Formula  Symmetry  Case  Theory  Remark  Ionization potential [eV]
BaNd$_2$CoS$_5$  I4/mcm  (001) slab, terminated by a half-occupied layer of S over BaCo, from the bulk band edges  HSE06  4f levels left out  6.84